First-principles data

optB88-vdW run on CaMg₂Zn₉(100) surface (C2/m), d_slab = 4.2 Å (remark: doubtful: it includes the strain energy of another functional's geometry) finished: surface energy = 1.35 J m⁻²
PBEsol run on Sr₂MgBi₂(100) surface (Cmc2₁), d_slab = 4.9 Å finished: surface energy = 0.67 J m⁻²